alpha-Al2O3 [R-3c], Ge on Al's site next to Hf on Al's site, charge +1, spin 1/2, about C3 symmetry
functional: HSE06
remark: this charge is never the stable one
total spin population on the Al atoms: 0.02 electrons
total spin population on the Ge atoms: 0.40 electrons
total spin population on the Hf atoms: 0.02 electrons
total spin population on the O atoms: 0.56 electrons

wurtzite AlN, carbon dopant on a nitrogen site adjacent to a hafnium dopant on an aluminum site, charge -1, spin 1/2, about Cs symmetry
functional: r2SCAN on HSE06 geometries
total spin population on the Al atoms: 0.40 electrons
total spin population on the C atoms: 0.02 electrons
total spin population on the Hf atoms: 0.27 electrons
total spin population on the N atoms: 0.32 electrons